First-principles data

When the gas-phase dissociative electron attachment e⁻ + InCp → In⁻ + Cp is calculated with r2SCAN-D4//ωB97X-D3(BJ) (remark: not checked against measurements; an atom's spin-orbit lowering may be too small), the thermochemical threshold energy at 0 K is 2.66 eV.

We ran ωB97M-V//ωB97X-D3(BJ) on the gas-phase dissociative ionization e⁻ + AlEt → Al + C2H5⁺ + 2 e⁻ (remark: not checked against measurements) and found that its thermochemical threshold energy at 0 K is 10.81 eV.

We ran CCSD(T)//ωB97X-D3(BJ) on the gas-phase ion-pair dissociation e⁻ + COBr → CO⁺ + Br⁻ + e⁻ (remark: not checked against measurements) and found that its thermochemical threshold energy at 0 K is 10.57 eV.

We ran CCSD(T)//ωB97X-D3(BJ) on the gas-phase dissociative ionization e⁻ + AuCl(CNMe) → Au(CNMe)⁺ + Cl + 2 e⁻ (CNMe: methyl isocyanide) (remark: not checked against measurements) and found that its thermochemical threshold energy at 0 K is 11.08 eV.

We ran ωB97M-V//ωB97X-D3(BJ) on gas-phase N⁺ formation via e⁻ + PN → P + N⁺ + 2e⁻ (parent molecule: phosphorus mononitride) (remark: not checked against measurements) and found that its thermochemical threshold energy at 0 K is 20.81 eV.

When the gas-phase dissociative ionization e⁻ + InHMe2 → InMe2⁺ + H + 2 e⁻ is calculated with PBE0-D3(BJ)//ωB97X-D3(BJ) (remark: not checked against measurements), the thermochemical threshold energy at 0 K is 8.69 eV.

When the gas-phase dissociative electron attachment e⁻ + CrBr3 → CrBr2 + Br⁻ is calculated with CCSD(T)//ωB97X-D3(BJ) (remark: not checked against measurements; some of this molecule's thresholds have a large triples correction), the thermochemical threshold energy at 0 K is -0.99 eV.

When the gas-phase dissociative ionization e⁻ + GaMe(Me-amd) → Ga(Me-amd)⁺ + CH3 + 2 e⁻ (Me-amd: N,N'-dimethylacetamidinato) is calculated with B2GP-PLYP-D3(BJ)//ωB97X-D3(BJ) (remark: not checked against measurements), the thermochemical threshold energy at 0 K is 8.50 eV.

We ran B2GP-PLYP-D3(BJ)//ωB97X-D3(BJ) on the gas-phase dissociative electron attachment e⁻ + SiH2(py) → SiH(py)⁻ + H (py: pyridine) (remark: not checked against measurements) and found that its thermochemical threshold energy at 0 K is 2.34 eV.

We ran B2GP-PLYP-D3(BJ)//ωB97X-D3(BJ) on the gas-phase dissociative electron attachment e⁻ + CFBr → CF + Br⁻ (remark: not checked against measurements) and found that its thermochemical threshold energy at 0 K is -0.66 eV.

When the gas-phase dissociative ionization e⁻ + Mo(NtBu)2Me → Mo(NtBu)2⁺ + CH3 + 2 e⁻ is calculated with PBE0-D3(BJ)//ωB97X-D3(BJ) (remark: not checked against measurements), the thermochemical threshold energy at 0 K is 9.05 eV.

We ran ωB97M-V//ωB97X-D3(BJ) on Cl-atom loss on electron ionization of gaseous GaCl₂(AsH₃) (products: GaCl(AsH₃)⁺ + Cl + 2 e⁻) (remark: not checked against measurements) and found that its thermochemical threshold energy at 0 K is 10.64 eV.

When the gas-phase dissociative ionization e⁻ + GaMe2(GeH3) → GaMe2 + GeH3⁺ + 2 e⁻ is calculated with PBE0-D3(BJ)//ωB97X-D3(BJ) (remark: not checked against measurements), the thermochemical threshold energy at 0 K is 10.86 eV.

When the reaction RuHF₃(g) + e⁻ → RuHF₂(g) + F⁻(g) is calculated with CCSD(T)//ωB97X-D3(BJ) (remark: not checked against measurements; a ground state's spin is unsure), the thermochemical threshold energy at 0 K is -0.23 eV.

When the gas-phase dissociative ionization e⁻ + AlMe2I → AlMeI⁺ + CH3 + 2 e⁻ is calculated with CCSD(T)//ωB97X-D3(BJ) (remark: not checked against measurements), the thermochemical threshold energy at 0 K is 10.18 eV.

When the gas-phase dissociative ionization e⁻ + SnH2Et → SnH2⁺ (as loosely held pieces) + C2H5 + 2 e⁻ is calculated with ωB97M-V//ωB97X-D3(BJ) (remark: not checked against measurements), the thermochemical threshold energy at 0 K is 9.26 eV.